* Zn5MgO6 (space group No. 146), -3% (10-10) biaxial strain: DFT-PBEsol hole conductivity effective mass (directional harmonic mean) 0.584 mₑ, strain energy 11.20 meV per atom, mean in-plane stress (negative in compression) -4.622 GPa
* NbTiGe2Si2 (space group No. 5), -1.6% (100) biaxial strain: DFT-PBE a 4.929 Å, length of lattice vector b 8.400 Å, lattice parameter c 4.947 Å, density 6.318 g/cm^3, average nearest-neighbour interatomic distance 2.576 Å, shortest Ge nearest-neighbour distance 2.589 Å
* HfZrS4 (space group I-4m2): DFT-PBE minimum optical phonon frequency ω_min at the Γ point (imaginary modes negative) 36.77 cm⁻¹
* SnCs4GeCl12 (space group No. 166): DFT-PBEsol minimum optical phonon frequency ω_min at the Γ point (imaginary modes negative) 26.57 cm⁻¹, average high-frequency dielectric constant 2.985, isotropically averaged refractive index n(λ → ∞) 1.728